Formula & Symmetry & System & Method & E_surf [J/m²] \\
\hline
ordered Ta0.5Nb0.5P2(010) surface & Cm, #8 & 8.2 Å film & PBE & 1.9 \\